Calculated properties

Task: estimate the HSE06 result for substitutional chlorine on the oxygen site (ClO) in FHMgO (space group Pnma) (site fraction 1/8) (remark: doubtful: it includes the strain energy of another functional's geometry).
Answer: substitution energy 7.0 eV

Q: What does r2SCAN give for substitutional ruthenium on the titanium site (Ru(Ti)) in MnSe4TiV (space group P1) (site fraction 1/4)?
A: The substitution energy is 2.8 eV.

Q: What does optPBE-vdW give for As substituting for P (6-fold site) in LaCo5P3 (space group Cmcm) (1 in 12)?
A: The substitution energy is 0.8 eV.

Task: estimate the LDA result for substitutional silver on the cadmium site (AgCd) in ordered Cd0.4Zn0.6O (space group Imm2) (site fraction 1/6) (remark: doubtful: it includes the strain energy of another functional's geometry).
Answer: substitution energy 2.7 eV